crystal & system & theory & remark & log10 of the prefactor of molecular desorption in s⁻¹ (250 °C) \\
\hline
clean W(110) & HfCl4 adsorbed on a full inhibitor layer of 1,2-ethanedithiol (bound by ethanedithiol → C2H5S2* + ½ H2; 3.4 per nm²), 1.48 nm² supercell & transition-state theory on r2SCAN+rVV10 & not checked against measurements; it binds more strongly between the inhibitors; rates may be too high at low temperature; with estimated vibrations & 18.3 \\